Simulation summary

r2SCAN meta-GGA predicts that a Si-for-In substitution (4-fold site) in In2CS (P3m1) (under +1% of biaxial strain in the (0001) plane (on the ordered crystal's own axes), 1 in 18) has a substitution energy E_sub of 1.08 eV.